According to harmonic transition-state theory on optB88-vdW//rev-vdW-DF2, the reaction Ir(C2H4)2(Cp)* → Ir(C2H4)(Cp)* + C2H4* on Ir(211) precovered with 7.7 O per nm² (1.82 nm² cell) (remark: the same calculation in rev-vdW-DF2 missed its lab check on clean surfaces' barriers; may be too fast, as any rise to the separated fragments isn't counted) has a log10 k_fwd (s⁻¹) at 200 °C of 5.1, a log10 k_fwd (s⁻¹) at 300 °C of 6.6, a log10 k_fwd (s⁻¹) at 400 °C of 7.7 and a log10 γ (reaction probability per gas-phase collision with the surface, no blocking by the layer, 300 °C) of 0.0.

According to harmonic transition-state theory on rev-vdW-DF2, Ta(CH3)3Cl2(ads) → Ta(CH3)2Cl2(ads) + CH3(ads) on TaSi2(10-12) (Si termination, I precoverage 6.5 nm⁻²) (periodic surface cell of 1.53 square nanometres) (remark: this method missed its lab check on clean surfaces' barriers; the surface itself rearranges; an adsorbed state may be short-lived; the layer rearranges into a higher form than its reference, and a lower one may exist; the search may have missed a lower arrangement of the layer; only an estimate, as no saddle converged; may be too fast, as any rise to the separated fragments isn't counted) has a log10 k_fwd (s⁻¹) at 200 °C of -9.1, a log10 k_fwd (s⁻¹) at 300 °C of -5.8 and a log10 k_fwd (s⁻¹) at 400 °C of -3.4.